Computed values

Crystal  Space group  Case  Theory  Remark  Result
polar Pca2₁ Hf0.5Zr0.5O2 containing Ga on 6.25% of cation sites together with compensating O-site vacancies on 1.56% of O sites  -  biaxially strained (-1%) (111) film, single Hf15Zr15Ga2O63 SQS, coherent polarization reversal by exchange of the polar and nonpolar spacer layers  PBEsol  not checked against measurements  transition-state energy for polarization switching, relative to the initial polar state 33.2 meV per formula unit; reaction energy of polarization switching, E_final − E_initial, without dopant rearrangement 17.0 meV per formula unit; Ps along c (ΔP/2) 44.9 μC cm⁻²
O vacancy decorated with NH near the interface of amorphous HfO2 on amorphous In2O3  -  a-HfO2 side of interface 1, d = 2.0 Å  HISS  one site in one model; the passivant doesn't stay bonded at the defect; includes a wider rearrangement of the stack; the same calculation in HSE06 missed its lab check  +4/+2 CTL referenced to the VBM of amorphous In2O3 2.39 eV; +2/0 CTL referenced to the VBM of amorphous In2O3 2.32 eV
gas-phase dissociative ionization e⁻ + Ti(MeCp)F3 → Ti(MeCp)F2 + F⁺ + 2 e⁻  -  -  B2GP-PLYP-D3(BJ)//ωB97X-D3(BJ)  not checked against measurements  thermodynamic threshold energy at 0 K 22.80 eV
tetragonal ZrO2 (P42/nmc)  -  polar-phase (111) in-plane lattice, ε∥ = -1%, this phase in its lowest-energy epitaxial orientation  PBEsol  not checked against measurements  tr(ε∞)/3 5.58
tetragonal SnO2 (P42/mnm) with 6.25% of the Sn atoms replaced by P (1.7×10²¹ cm⁻³)  -  neutral dopants in a periodic supercell, undoped r2SCAN lattice parameters, without SOC  TASK on r2SCAN geometries  the same calculation in HSE06 missed its lab check  rigid-band blue shift of the absorption edge of the undoped host at the same electron density 1.736 eV; m*_opt (undoped host, rigid bands, same electron concentration) 0.458 m_0; unscreened plasma energy of the undoped host in the rigid-band approximation at the same electron concentration 2.28 eV
the gas-phase ion-pair formation e⁻ + ZrCl4(NHMe2) → ZrCl4⁻ + HNMe2⁺ + e⁻  -  -  B2GP-PLYP-D3(BJ)//ωB97X-D3(BJ)  not checked against measurements  thermodynamic threshold energy at 0 K 7.82 eV
tetragonal (P42/nmc) HfO2 with Al on 6.25% of the cation sites, Si on 3.12% of the cation sites and compensating vacancies on 1.56% of the O sites  -  stress-free, one quasi-random Hf29Al2SiO63 cell  r2SCAN+rVV10  the tetragonal cell is distorted, and is tetragonal only on average  CN_eff(O) 3.1; average bond length of O 2.076 Å
aqueous Ga(OH)2(H2O)-SbH2 + HF reaction (Ga–Sb cleavage, GaSb cluster model)  -  3 extra explicit H2O, [etchant] = 1 M, direct, adduct-free alternative to the lowest pathway found  ωB97M-V/C-PCM//B3LYP-D4  this method missed its lab check; the metal has fewer neighbors than in many solids, so may react far more easily than its film; the metal may hold too few waters; ωB97M-V's barriers on metals are below measured ones  activation free energy at 25 °C (largest rise from the reactants or any earlier minimum) 153.8 kJ mol⁻¹
the aqueous cleavage of the Si-O bond of Si(OSiH3)(OH)F-OSiH3 (a cluster model of SiO2) by HF with H3O⁺  -  3 further explicit waters, etchant at 1 mol/L, its parts already together, associative path  ωB97M-V/SMD//B3LYP-D4  this method missed its lab check  electronic energy of the post-reactive complex measured from the reactants at infinite separation -49.2 kJ mol⁻¹
isolated system of one neutral cadmium atom and one neutral tin atom  -  lowest-energy electronic solution found  scalar-relativistic r2SCAN  -  HOMO level at 2.4 Å separation -4.55 eV; HOMO level at 2.6 Å separation -4.41 eV
alpha-alumina  R-3c  Hf substitutional on Al, total magnetic moment 0 μB for q = +1 and 1 μB for q = 0  DD-r2SCAN  from an extrapolated curve; such barriers missed their lab check, and real ones can be far lower  classical barrier for electron capture at charge state +1 (configuration-coordinate diagram) 0.31 eV
a-Na2Si2O5  -  reaction Si-O + H2O → Si-OH + H-O of one molecule with one Si-O bond, at one 1.57 Å bond picked for a low transition state, with the attacked Si bonded to 4 O, and the leaving O to 1 Si and 3 Na at angles of 119°, 119° and 120° to the bond, before the molecule comes  r2SCAN+rVV10  a learned potential made the glass  Bader charge on Si at the site of attack 3.24 e; atoms-in-molecules (AIM) net charge of the leaving oxygen -1.62 e
electron-induced loss of a singly charged bromine cation from gas-phase CF2Br leaving neutral CF2 and 2 free electrons  -  -  B2GP-PLYP-D3(BJ)//ωB97X-D3(BJ)  not checked against measurements  thermodynamic threshold energy at 0 K 13.11 eV
polar orthorhombic (Pca21) Hf0.5Zr0.5O2 with N on 9.38% of the anion sites and compensating vacancies on 4.69% of the O sites  -  zero stress, single Hf16Zr16O55N6 SQS, single domain, axis 1 ∥ long axis, axis 3 ∥ P (fluorite reference)  r2SCAN+rVV10  not checked against measurements; a more distorted form of the stress-free polar phase is lower  e33 -0.79 C/m²; e31 -0.36 C/m²; e32 -0.92 C/m²; e15 0.03 C/m²; e24 0.60 C/m²
bare a-InGaZnO4  -  Al atom (bonded to 3 Cl, and to 2 O of the surface) of intact adsorbed AlCl3, adsorbate coverage of 0.86 per nm²  PBEsol ΔSCF on r2SCAN+rVV10 geometries  not checked against measurements; one small patch, and a learned potential made the glass  ΔEB(Al 2p3/2) relative to Al bound to 3 Cl in AlCl3(g) -1.99 eV
GeH4 adsorbed on bare Ir(111)  -  coverage 0.98 per nm², reacted: split into GeH (on Ir) and 3 × H (on Ir), 3 Ge-H bonds opened  vdW-DF2  the same calculation in r2SCAN+rVV10 missed its lab check  reactive adsorption energy relative to the gas-phase molecule (negative = exothermic) -1.95 eV
Fe (iron)  Im-3m  interstitial H (H_i) diffusion, ferromagnetic, quantum tunneling neglected  RPBE + harmonic transition-state theory  this method missed its lab check on activation energies; rough, as the barrier is comparable to kT  common logarithm of the diffusion constant in m² s⁻¹ at 100 °C -7.9; common logarithm of the diffusion constant in m² s⁻¹ at 400 °C -7.4; common logarithm of the diffusion constant in m² s⁻¹ at 800 °C -7.2; activation energy for diffusion from the Arrhenius slope at 400 °C 0.08 eV; base-10 logarithm of the Arrhenius prefactor for diffusion in m²/s at 400 °C -6.8
amorphous Ga2O3  -  H atom (nearest O at 0.996 and 2.70 Å; its O has Ga at 1.91 Å (which has 5 O), Ga at 2.02 Å (6 O), Ga at 2.33 Å (5 O)) at interstitial H (charge 0; as a hydroxyl; nearest metals Ga at 2.1 Å, Ga at 2.5 Å, Ga at 2.6 Å, Ga at 3.0 Å and Ga at 3.0 Å)  HSE06 on r2SCAN geometries  a learned potential made the glass; it may ionize in a larger cell; this form is never the stable one in HSE06  s-channel spin population in the atom's projector augmented-wave sphere 0.000 electrons
gas-phase ion-pair dissociation e⁻ + BrF3 → BrF2⁺ + F⁻ + e⁻  -  -  r2SCAN-D4//ωB97X-D3(BJ)  not checked against measurements  thermodynamic threshold energy at 0 K 9.81 eV
gas-phase reaction PH2(SiH3) → PH + SiH4  -  -  ωB97M(2)//PBE0-D3(BJ)  not checked against measurements  ΔH_298K for the reaction 235.4 kJ mol⁻¹
the bcc Mo(110) / D513 Ni2Al3(11-20) junction  -  listed from the bottom up, matched at 9:2 surface cells, strained by up to 1.9%, each crystal's close-packed rows turned from the last one's by 12°  r2SCAN + Landauer transport  this method missed its lab check on sharp joins of pure metals; an idealized interface  specific resistance (resistance × area) 2.16 fΩ m²; mean reflection coefficient for electrons arriving from the bottom Mo layer 74.5 %; average electron reflection probability on incidence from the upper Ni2Al3 50.2 %; specific Landauer conductance (per unit area) 0.2880 ×10¹⁵ S/m²
zinc-blende Ge0.5Si0.5  -  Ru interstitial  HSE06  -  nearest-neighbour Ru–Si distance, charge state +1 2.42 Å
amorphous In-Zn-O with In:Zn = 1:3  -  In atom (bonded to 5 O; 3.80 Å from the defect) at an O vacancy holding one H (charge -1; as H on metal; the missing O was bonded to 1 In and 3 Zn; nearest metals Zn at 1.5 Å, Zn at 2.0 Å, Zn at 2.1 Å, In at 2.1 Å and In at 3.5 Å)  r2SCAN  not checked against measurements; a learned potential made the glass; it may ionize in a larger cell; metals trap two of the electrons, and in HSE06 such forms are almost never as stable as charge +1; without the cell's charged background, about 0.2 eV higher per unit of positive charge; with the core hole its sign may differ  initial-state In 1s core-level shift (CLS) from the mean In binding energy in the defect-free film 0.19 eV; ΔEB(In 1s, initial state) with respect to the same site in the defect-free cell -0.10 eV
gas-phase protolysis Ru(C2H5)Cp(CO)2 + HCOOH → Ru(HCOO)Cp(CO)2 + C2H6  -  -  transition-state theory with Eckart tunneling on PBE0-D3(BJ)//ωB97X-D3(BJ)  the same calculation in ωB97M-V missed its lab check on rates; one step's saddle wasn't found in DFT  log₁₀ of the second-order rate constant (cm³ molecule⁻¹ s⁻¹) in the infinite-pressure limit at 100 °C -29.1; log₁₀ of the second-order rate constant (cm³ molecule⁻¹ s⁻¹) in the infinite-pressure limit at 200 °C -26.1; log₁₀ of the second-order rate constant (cm³ molecule⁻¹ s⁻¹) in the infinite-pressure limit at 300 °C -24.1; log₁₀ of the second-order rate constant (cm³ molecule⁻¹ s⁻¹) in the infinite-pressure limit at 400 °C -22.7
isolated system of one neutral bromine atom and one neutral barium atom  -  Φ = V/VC, with VC the bare-nucleus Coulomb repulsion, lowest electronic state found  scalar-relativistic r2SCAN  not checked against measurements  screening function of the repulsive pair potential at 0.3 Å 0.120; screening function of the repulsive pair potential at 0.35 Å 0.0952; screening function of the repulsive pair potential at 0.4 Å 0.0747; screening function of the repulsive pair potential at 0.45 Å 0.0596; screening function of the repulsive pair potential at 0.5 Å 0.0486; screening function of the repulsive pair potential at 0.6 Å 0.0338
TiN(001)/Rh(111) (rock-salt/fcc) heterostructure  -  written bottom/top, 11:16 surface unit cells matched, mismatch strain up to 1.2%, each crystal twisted by 4° from the previous one (close-packed rows)  r2SCAN  an idealized interface  interlayer spacing (between the lower TiN and the upper Rh) 2.27 Å; shortest N–Rh distance across the interface between the lower TiN and upper Rh slabs 2.20 Å; shortest Ti–Rh distance across the interface between the lower TiN and upper Rh slabs 2.37 Å
excess nitrogen atom in a-Ti37Al27C36  -  in one cell, at the highest saddle of the easiest endless path, with nearby atoms Al 1.81, Al 1.89, Ti 1.89 Å away, without zero-point energy  r2SCAN  not checked against measurements; for H in metallic glasses such barriers are mostly above the measured ones; a learned potential made the glass  Ea,perm (per atom, vs. N2 gas) -0.77 eV; activation barrier for diffusion 1.85 eV
m-HfO2 (111) slab in vacuum (P21/c, 5 cation layers)  -  1 O adsorbed as peroxide per 49 Å² cell on each surface  r2SCAN on r2SCAN+rVV10 geometries  not checked against measurements  E_surf (mean of both faces, relative to the crystal and free O2 at 0 K) 1.60 J m-2; excess energy over the bulk monoclinic (P21/c) polymorph and free O2 molecules at 0 K 485.5 meV per cation; oxygen adsorption energy E_ads per adatom in the peroxo configuration, with respect to the clean film and O2 (exothermic if negative) 0.345 eV; magnitude of the vacuum potential step across the slab 0.00 eV
C2/m β-Ga2O3 with 4.17% Sb-for-Ga substitution (1.6×10²¹ dopants per cm³)  -  neutral dopants periodically arranged on Cs sites with 6-fold oxygen coordination, undoped lattice constants from r2SCAN, SOC omitted  TASK on r2SCAN geometries  not checked against measurements; another form is close in energy, and other methods may prefer it  shift of the valence band maximum on doping, referenced to the host atomic cores -0.026 eV; valence-band-edge spectral weight after doping 94 %; Sb character of the VBM 0.3 %
the reaction Nb(CH3)3Cl2(g) + 6 SiH3Cl(g) → NbSi2(s) + 3 SiH2Cl2(g) + SiCl2(g) + 9/2 H2(g) + 3 CH4(g)  -  -  optB88-vdW//rev-vdW-DF2  this method missed its lab check, putting depositions too far uphill  electronic reaction energy ΔEr -3.09 eV; Gibbs reaction energy at 200 °C, all gases at 1 bar each -5.17 eV; Gibbs reaction energy at 300 °C, all gases at 1 bar each -5.60 eV; Gibbs reaction energy at 400 °C, all gases at 1 bar each -6.03 eV
HfO2 on (110) GaAs  -  Ga atom (bonded to 4 As at 2.47 to 2.49 Å; 2.8 Å into the GaAs from the interface) in a stack  HSE06  one small model of the interface  ground-state intrinsic atomic orbital (IAO) charge on the gallium atom 0.12 e
NbAs  I41md  free-standing 0.59 nm thick (001) film, 4 atomic layers, unlike faces with the top one Nb-terminated, with 8.3 F atoms/nm² adsorbed in an ordered layer on the top face  r2SCAN  this method missed its lab check on elements' work functions; magnetic here, unlike the bulk, perhaps spuriously  work function Φ averaged over both faces 5.51 eV